Compound  Space group  Case  Theory  Remark  Result
In2SiO5  P-1, #2  V_Si^{0} (site 1 of 2), 32-atom cell  HSE06 hybrid DFT  -  average outward movement of the atoms coordinating the defect site 0.211 Å; largest displacement of a host atom 0.434 Å
Al4Mg8Ca  C2/m, #12  Mg_Al^{0}, 26-atom cell  r2SCAN meta-GGA  -  average outward movement of the atoms coordinating the defect site 0.040 Å; largest displacement of a host atom 0.053 Å
IrAgBi2O8  P2/m  neutral O vacancy (site 2 of 3), 24-atom cell  r2SCAN meta-GGA  doubtful: the result may have an error that comes from the set-up or the analysis  average outward movement of the atoms coordinating the defect site 0.203 Å
antifluorite Mg2Ge  Fm-3m, #225  Ge_Mg^{0}, 24-atom cell  r2SCAN meta-GGA  -  average outward movement of the atoms coordinating the defect site 0.014 Å; largest displacement of a host atom 0.014 Å
Zn3PtSr2Ge4  P-4m2, #115  Ge_Zn^{0} (5-fold site), 30-atom cell  r2SCAN meta-GGA  -  average outward movement of the atoms coordinating the defect site 0.061 Å; largest displacement of a host atom 0.176 Å
ordered PbS0.5Se0.375Te0.125  P-1, #2  V_Pb^{0} (site 3 of 4), 32-atom cell  r2SCAN meta-GGA  -  average outward movement of the atoms coordinating the defect site 0.123 Å; largest displacement of a host atom 0.203 Å
Ca6ZrSe8  Fm-3m  neutral Se vacancy (5-fold site), 30-atom cell  r2SCAN meta-GGA  -  average outward movement of the atoms coordinating the defect site 0.102 Å; largest displacement of a host atom 0.196 Å
cubic UNi4Zn  F-43m  neutral U on the Zn site, 24-atom supercell  DFT (PBEsol)  -  average outward movement of the atoms coordinating the defect site 0.005 Å; largest displacement of a host atom 0.121 Å
Ga3In4Sb7  Cm, #8  Sb_Ga^{0} (site 1 of 3), 42-atom cell  r2SCAN meta-GGA  -  average outward movement of the atoms coordinating the defect site 0.249 Å; largest displacement of a host atom 0.302 Å
Zr2HfN3  P-6m2, #187  V_Zr^{0} (site 2 of 3), 48-atom cell  r2SCAN meta-GGA  -  average outward movement of the atoms coordinating the defect site 0.102 Å; largest displacement of a host atom 0.103 Å
Pt14CoV  P4/mmm, #123  v_Pt^{0} (site 2 of 5), 32-atom cell  r2SCAN meta-GGA  -  average outward movement of the atoms coordinating the defect site -0.048 Å; largest displacement of a host atom 0.069 Å
In4Al4PAs7  R3m  neutral In vacancy (site 4 of 4), 48-atom cell  r2SCAN meta-GGA  -  average outward movement of the atoms coordinating the defect site -0.320 Å; largest displacement of a host atom 0.396 Å
ordered In0.25Al0.75P0.5Sb0.5  P3m1, #156  In_P^{0} (next to 3 Al and 1 In), 32-atom cell  r2SCAN meta-GGA  -  average outward movement of the atoms coordinating the defect site 0.184 Å; largest displacement of a host atom 0.232 Å
Al2La3I2  P-1, #2  Al_I^{0} (next to 1 I and 4 La), 28-atom cell  r2SCAN meta-GGA  -  average outward movement of the atoms coordinating the defect site 0.082 Å; largest displacement of a host atom 0.394 Å
Zn3CdMg2S6  Cm, #8  Cd_Mg^{0} (site 2 of 2), 24-atom cell  HSE06 hybrid DFT  -  average outward movement of the atoms coordinating the defect site 0.076 Å; largest displacement of a host atom 0.085 Å
Bi2Pd3S2  I2_13, #199  V_Pd^{0}, 28-atom cell  r2SCAN meta-GGA  -  average outward movement of the atoms coordinating the defect site -0.214 Å; largest displacement of a host atom 0.386 Å
AlMoTiC  P6_3mc, #186  C_Al^{0}, 32-atom cell  r2SCAN meta-GGA  -  average outward movement of the atoms coordinating the defect site -0.057 Å; largest displacement of a host atom 0.145 Å
KCuSe  P63/mmc  neutral Se vacancy, 24-atom cell  r2SCAN meta-GGA  -  average outward movement of the atoms coordinating the defect site 0.047 Å; largest displacement of a host atom 0.047 Å
TaRu2Rh  P4/mmm  neutral Rh-on-Ru antisite, 32-atom cell  r2SCAN meta-GGA  -  average outward movement of the atoms coordinating the defect site 0.006 Å; largest displacement of a host atom 0.015 Å
WV3Ta2  R-3m, #166  v_Ta^{0}, 24-atom cell  r2SCAN meta-GGA  -  average outward movement of the atoms coordinating the defect site 0.018 Å; largest displacement of a host atom 0.112 Å
FeVSb  P6_3/mmc, #194  neutral antisite vanadium on the iron sublattice, 36-atom cell  r2SCAN meta-GGA  doubtful  average outward movement of the atoms coordinating the defect site 0.019 Å; largest displacement of a host atom 0.131 Å
Zr5C3Sn2  P-1  neutral Zr vacancy (site 3 of 3), 30-atom cell  r2SCAN meta-GGA  -  average outward movement of the atoms coordinating the defect site 0.167 Å; largest displacement of a host atom 0.172 Å
Ga5N2As3  C2, #5  V_As^{0} (site 1 of 2), 30-atom cell  r2SCAN meta-GGA  -  average outward movement of the atoms coordinating the defect site -0.186 Å; largest displacement of a host atom 0.561 Å
Al2Zn9Y3  C2/m, #12  V_Zn^{0} (8-fold site), 28-atom cell  r2SCAN meta-GGA  -  average outward movement of the atoms coordinating the defect site -0.037 Å; largest displacement of a host atom 0.051 Å
TiSi3O8  P3, #143  V_O^{0} (site 1 of 4), 36-atom cell  HSE06 hybrid DFT  -  average outward movement of the atoms coordinating the defect site -0.315 Å; largest displacement of a host atom 0.354 Å
Mn2GeS4  Fd-3m, #227  Ge_Mn^{0}, 28-atom cell  r2SCAN meta-GGA  -  average outward movement of the atoms coordinating the defect site 0.011 Å; largest displacement of a host atom 0.031 Å
ordered Zr0.5Ti0.5PtSi  P-4m2, #115  Zr_Ti^{0}, 48-atom cell  HSE06 hybrid DFT  -  average outward movement of the atoms coordinating the defect site 0.085 Å; largest displacement of a host atom 0.086 Å
Sn2Pb3S3Te2  Cm, #8  V_S^{0} (site 2 of 3), 30-atom cell  r2SCAN meta-GGA  -  average outward movement of the atoms coordinating the defect site -0.111 Å; largest displacement of a host atom 0.592 Å
MgCaSr14  P4/mmm, #123  V_Sr^{0} (site 2 of 5), 32-atom cell  r2SCAN meta-GGA  -  average outward movement of the atoms coordinating the defect site -0.025 Å; largest displacement of a host atom 0.048 Å
VTe2H  R3m, #160  v_V^{0}, 28-atom cell  r²SCAN+D3(BJ)  -  average outward movement of the atoms coordinating the defect site 0.383 Å; largest displacement of a host atom 0.394 Å
La5Sb3Br  P6_3/mcm, #193  V_La^{0} (8-fold site), 36-atom cell  r2SCAN meta-GGA  -  average outward movement of the atoms coordinating the defect site 0.032 Å; largest displacement of a host atom 0.113 Å
W6Ta5Hf  C2/m, #12  V_Ta^{0} (site 1 of 3), 24-atom cell  r2SCAN meta-GGA  -  average outward movement of the atoms coordinating the defect site -0.071 Å; largest displacement of a host atom 0.081 Å